compound; symmetry; method; E_form [eV atom⁻¹]
Sr2La2O5; Cmce; r²SCAN; -3.31